At the DFT-LDA level, HfVGe [No. 69] shows an electronic DOS in a window of about ±0.4 eV centered on the Fermi energy of 0.600 states/eV per atom.